[PBEsol] LiGaS2 (Pmn2_1) (remark: without LO-TO splitting): highest zone-center phonon frequency = 442 cm⁻¹
[PBE] (100) Sc5InN6 surface (C2/m), d_slab = 4.8 Å (remark: doubtful: it includes the strain energy of another functional's geometry): surface energy = 3.1 J/m²
[r2SCAN] BiSb3Se6, neutral selenium vacancy (V_Se) (site 4 of 6) in a sheet, 20-atom host supercell, chemical potentials taken from the elemental phases (remark: doubtful: it includes the strain energy of another functional's geometry): formation energy = 1.9 eV
[LDA] Ca4TeSe3 (Pm-3m): volume = 26 Å³ per atom